Calculated properties

Within RPBE ΔSCF on r2SCAN+rVV10 geometries, a surface Ir atom (bonded to 9 Ir, and to O of the adsorbate; 0.1 Å above the adsorbate-free surface's top heavy atom; one of 2 alike) beside intact adsorbed HCHO on adsorbate-free Ir(111) (0.98 nm⁻² coverage) (remark: at best metastable, as a reacted form is lower) is found to have an Ir 4f7/2 BE (vs. E_F, one-point calibration to experiment) of 60.57 eV and an iridium 4f7/2 core-electron binding energy shift (ΔCEBE) from the same level in the substrate of -0.23 eV.